a single Ni adatom on bare wurtzite ZnO(10-10) was studied in transition-state theory on HSE06//r2SCAN+rVV10 with r2SCAN+rVV10's prefactor (remark: the same calculation in r2SCAN+rVV10 missed its lab check on barriers; the adatom is metastable, as it's lower once it enters or rearranges the surface), where its rate per path of hopping in the second easiest direction (25 °C) equals 2.2e-09 s⁻¹, its rate per path of hopping in the second easiest direction (100 °C) equals 4.4e-05 s⁻¹, its rate per path of hopping in the second easiest direction (250 °C) equals 3.5 s⁻¹ and its rate per path of hopping in the second easiest direction (400 °C) equals 1900 s⁻¹.